compound  space group  theory  nearest neighbours (In–Sn) [Å]  nearest neighbours (Au–Sn) [Å]  nearest neighbours (Ba–Au) [Å]
Ba2AuIn3Sn4  P-4m2  r2SCAN meta-GGA  2.83  2.91  3.71